Computed values

According to PBE0-D3(BJ)//ωB97X-D3(BJ), the gas-phase ligand exchange WBr5 + Al(CH3)2Cl → WBr4Cl + Al(CH3)2Br (remark: not checked against measurements; strong spin-orbit coupling is left out) has a reaction enthalpy at 298 K of 1.3 kJ/mol. At the ωB97M-V//ωB97X-D3(BJ) level, the exchange reaction HfF<sub>4</sub>(g) + BCl<sub>3</sub>(g) → HfClF<sub>3</sub>(g) + BCl<sub>2</sub>F(g) (remark: not checked against measurements) shows a reaction enthalpy at 298 K of -39.6 kJ/mol, a Gibbs energy of reaction at 100 °C and 1 bar of -47.0 kJ/mol, a Gibbs energy of reaction at 200 °C and 1 bar of -48.9 kJ/mol, a Gibbs energy of reaction at 300 °C and 1 bar of -50.6 kJ/mol and a Gibbs energy of reaction at 400 °C and 1 bar of -52.3 kJ/mol. According to PW6B95-D3(BJ)//ωB97X-D3(BJ), the exchange reaction Zr(CH<sub>3</sub>)F<sub>3</sub>(g) + Al(CH<sub>3</sub>)<sub>3</sub>(g) → Zr(CH<sub>3</sub>)<sub>2</sub>F<sub>2</sub>(g) + Al(CH<sub>3</sub>)<sub>2</sub>F(g) (remark: not checked against measurements) has a reaction enthalpy at 298 K of 25.1 kJ/mol. At the ωB97M-V//ωB97X-D3(BJ) level, the gas-phase abstraction Ru(EtCp)(dmpd) + F → Ru(cyclo[C(CHCH3)CHCHCHCH])(dmpd) + HF (dmpd: 2,4-dimethylpentadienyl) (remark: this method missed its lab check on transition metals' reaction enthalpies) shows a reaction enthalpy at 298 K of -181.6 kJ/mol, a Gibbs energy of reaction at 100 °C and 1 bar of -193.8 kJ/mol, a Gibbs energy of reaction at 200 °C and 1 bar of -197.1 kJ/mol, a Gibbs energy of reaction at 300 °C and 1 bar of -200.4 kJ/mol and a Gibbs energy of reaction at 400 °C and 1 bar of -203.7 kJ/mol. At the PW6B95-D3(BJ)//ωB97X-D3(BJ) level, the gas-phase reaction SnClF<sub>3</sub> + HF → SnF<sub>4</sub> + HCl shows a reaction enthalpy at 298 K of 39.3 kJ/mol. At the PW6B95-D3(BJ)//ωB97X-D3(BJ) level, the gas-phase protolysis ScCp2Cl + HI → ScCpClI + CpH (remark: the same calculation in ωB97M-V missed its lab check on transition metals' reaction enthalpies) shows a reaction enthalpy at 298 K of 13.5 kJ/mol. At the PBE0-D3(BJ)//ωB97X-D3(BJ) level, the gas-phase ligand exchange PtCl2(CO)2 + Ga(CH3)3 → Pt(CH3)Cl(CO)2 + Ga(CH3)2Cl (remark: not checked against measurements) shows a reaction enthalpy at 298 K of -85.5 kJ/mol. According to CCSD(T)//PBE0-D3(BJ), the gas-phase reaction RhCl3 → RhCl2 + Cl (remark: not checked against measurements; a ground state's spin is unsure; the program warned about an electronic state) has a reaction enthalpy at 298 K of 201.4 kJ/mol. According to PBE0-D3(BJ)//ωB97X-D3(BJ), the gas-phase reaction AlH(CH<sub>3</sub>)(OH) + H<sub>2</sub>O → AlH(OH)<sub>2</sub> + CH<sub>4</sub> has a reaction enthalpy at 298 K of -133.1 kJ/mol. At the PBE0-D3(BJ)//ωB97X-D3(BJ) level, the exchange reaction Sn(C<sub>2</sub>H<sub>5</sub>)<sub>2</sub>(CH<sub>3</sub>)<sub>2</sub>(g) + Zn(C<sub>2</sub>H<sub>5</sub>)<sub>2</sub>(g) → Sn(C<sub>2</sub>H<sub>5</sub>)<sub>3</sub>(CH<sub>3</sub>)(g) + Zn(C<sub>2</sub>H<sub>5</sub>)(CH<sub>3</sub>)(g) (remark: not checked against measurements) shows a reaction enthalpy at 298 K of -8.3 kJ/mol. According to ωB97M-V//ωB97X-D3(BJ), the gas-phase protolysis Pt(acac)2 + CH3CH(CH3)OH → Pt(CH3CH(CH3)O)(acac) + Hacac (Hacac: acetylacetone (enol), acac: acetylacetonate) (remark: this method missed its lab check on transition metals' reaction enthalpies; a species has a lower, rearranged form) has a reaction enthalpy at 298 K of 156.1 kJ/mol, a Gibbs energy of reaction at 100 °C and 1 bar of 148.9 kJ/mol, a Gibbs energy of reaction at 200 °C and 1 bar of 146.9 kJ/mol, a Gibbs energy of reaction at 300 °C and 1 bar of 145.0 kJ/mol and a Gibbs energy of reaction at 400 °C and 1 bar of 143.2 kJ/mol. At the r2SCAN-D4//ωB97X-D3(BJ) level, the gas-phase reaction Hf(MeCp)2(CH3)2 + cyclo[CH2SiH2CH2SiH2] → Hf(CH2SiH2CH2SiH2(cyclo[CHCHCHCHC(CH3)]))(MeCp)(CH3)2 (second reactant: a molecular model of a carbosilane ring of two Si; surface modeled: a low-k organosilicate) (remark: not checked against measurements) shows a reaction enthalpy at 298 K of 58.0 kJ/mol. According to PW6B95-D3(BJ)//ωB97X-D3(BJ), the gas-phase ligand exchange WBr5 + SiCl4 → WBr4Cl + SiBrCl3 (remark: not checked against measurements; strong spin-orbit coupling is left out) has a reaction enthalpy at 298 K of 8.6 kJ/mol. According to CCSD(T)//ωB97X-D3(BJ), the abstraction Al(C<sub>2</sub>H<sub>5</sub>)<sub>3</sub>(g) + H(g) → Al(CH<sub>3</sub>CH)(C<sub>2</sub>H<sub>5</sub>)<sub>2</sub>(g) + H<sub>2</sub>(g) has a reaction enthalpy at 298 K of -48.8 kJ/mol. At the PBE0-D3(BJ)//ωB97X-D3(BJ) level, the gas-phase ligand exchange Rh(hfac)(CO)2 + SiH(CH3)3 → RhH(CO)2 + Si(CH3)3(OC(CF3)(CHC(CF3)(O))) (hfac: hexafluoroacetylacetonate) (remark: not checked against measurements) shows a reaction enthalpy at 298 K of 88.5 kJ/mol. According to ωB97M-V//ωB97X-D3(BJ), the gas-phase ligand exchange MoOF4 + Al(N(CH3)2)3 → MoO(N(CH3)2)F3 + Al(N(CH3)2)2F (remark: not checked against measurements) has a reaction enthalpy at 298 K of -94.2 kJ/mol, a Gibbs energy of reaction at 100 °C and 1 bar of -106.5 kJ/mol, a Gibbs energy of reaction at 200 °C and 1 bar of -109.3 kJ/mol, a Gibbs energy of reaction at 300 °C and 1 bar of -112.0 kJ/mol and a Gibbs energy of reaction at 400 °C and 1 bar of -114.7 kJ/mol.